Calculated properties

monoclinic Al7BN8 (space group Cm), Mo interstitial defect, chemically ordered alloy, growth conditions giving the lowest formation energy, Δμ(Mo) = 0 eV with respect to elemental Mo by r2SCAN with HSE06 band edges (remark: a lower state may be missing; not checked against measurements) -> formation energy with the Fermi level at midgap 4.40 eV